## Al5Bi2AsSb2 (R3m)
r2SCAN results
density: 4.966 g/cm³
mean distance to the nearest neighbour: 2.629 Å
lattice constant a: 4.350 Å
lattice constant c: 53.33 Å
mean distance from the Bi site to its 4 nearest neighbours: 2.711 Å

## BaSrCdBr6 (Imm2)
r2SCAN results
density: 4.486 g/cm³
mean distance to the nearest neighbour: 2.969 Å
lattice constant a: 5.615 Å
lattice constant b: 7.406 Å
lattice constant c: 14.54 Å
mean distance from the Br site to its first shell of neighbours: 3.450 Å

## CuGaS2 (P63/mmc)
r2SCAN results
density: 4.257 g/cm³
mean distance to the nearest neighbour: 2.208 Å
lattice constant a: 3.599 Å
lattice constant c: 13.73 Å
mean distance from the S site to its 4 nearest neighbours: 2.372 Å
measured: CuGaS2 (chalcopyrite, I-42d): density 4.35 g/cm³

## Sc4SiGeS2 (I-4m2)
r2SCAN results
density: 3.707 g/cm³
mean distance to the nearest neighbour: 2.672 Å
lattice constant a: 5.367 Å
lattice constant c: 10.72 Å
mean distance from the Sc site to its 6 nearest neighbours: 2.682 Å

## YTi2TaO8 (I-4m2)
r2SCAN results
density: 5.512 g/cm³
mean distance to the nearest neighbour: 1.860 Å
lattice constant a: 6.858 Å
lattice constant c: 6.323 Å
mean distance from the Ti site to its 4 nearest neighbours: 1.804 Å

## Li4AgAu3Te4 (C2/m)
PBEsol results
density: 6.889 g/cm³
mean distance to the nearest neighbour: 2.676 Å
lattice constant a: 11.93 Å
lattice constant b: 8.310 Å
lattice constant c: 7.626 Å
β of the conventional cell: 128.0 °

## Sc5Au (C2/m)
r2SCAN results
density: 5.078 g/cm³
mean distance to the nearest neighbour: 2.925 Å
lattice constant a: 11.23 Å
lattice constant b: 3.464 Å
lattice constant c: 7.655 Å
β of the conventional cell: 112.1 °

## Mo3Ru (P2/m)
r2SCAN results
density: 10.66 g/cm³
mean distance to the nearest neighbour: 2.665 Å
lattice constant a: 2.729 Å
lattice constant b: 4.364 Å
lattice constant c: 5.174 Å
β of the conventional cell: 100.5 °

## ScAlO2Cl2 (Pmm2)
HSE06+D3 results
density: 2.847 g/cm³
mean distance to the nearest neighbour: 2.113 Å
lattice constant a: 3.281 Å
lattice constant b: 3.777 Å
lattice constant c: 8.229 Å
mean distance from the Sc site to its 6 nearest neighbours: 2.203 Å

## BaLa2InN (P4/mmm)
r2SCAN results
density: 6.152 g/cm³
mean distance to the nearest neighbour: 2.829 Å
lattice constant a: 5.158 Å
lattice constant c: 5.518 Å
mean distance from the Ba site to its 2 nearest neighbours: 2.759 Å

## Hf3Sb (Pm-3n)
r2SCAN results
density: 12.76 g/cm³
mean distance to the nearest neighbour: 2.858 Å
lattice constant a: 5.551 Å
mean distance from the Hf site to its 14 nearest neighbours: 3.226 Å
measured: Hf3Sb (Fe3P type, I-4): density 12.37 g/cm³ (X-ray density, X-ray powder diffraction)

## gamma-Mg2GeO4, -3% uniaxial strain parallel to [001]
HSE06 results
density: 4.440 g/cm³
mean distance to the nearest neighbour: 1.845 Å
shortest distance from Ge to its first shell of neighbours: 1.775 Å
longest distance from Ge to its first shell of neighbours: 1.775 Å
mean transverse strain: 0.918 %
measured: unstrained Mg2GeO4 (spinel, Fd-3m): density 4.389 g/cm³ (single crystal, 298 K)

## BaSrRu4Ge2AsP (Amm2)
r2SCAN results
density: 7.326 g/cm³
mean distance to the nearest neighbour: 2.550 Å
lattice constant a: 5.981 Å
lattice constant b: 5.973 Å
lattice constant c: 11.17 Å
mean distance from Sr to its 22 nearest neighbours: 3.650 Å

## ZrNbC (P-62m)
r2SCAN results
density: 7.668 g/cm³
mean distance to the nearest neighbour: 2.484 Å
lattice constant a: 6.531 Å
lattice constant c: 3.450 Å
mean distance from the Nb site to its 12 nearest neighbours: 2.719 Å

## Rb2LiIrI2Br4 (C2/m)
r2SCAN results
density: 4.667 g/cm³
mean distance to the nearest neighbour: 2.765 Å
lattice constant a: 13.25 Å
lattice constant b: 7.622 Å
lattice constant c: 6.756 Å
β of the conventional cell: 100.2 °

## CaMg2NBi (P4/mmm)
r2SCAN results
density: 5.411 g/cm³
mean distance to the nearest neighbour: 2.443 Å
mean distance from Ca to its 2 nearest neighbours: 2.435 Å
mean distance from Mg to its 2 nearest neighbours: 2.216 Å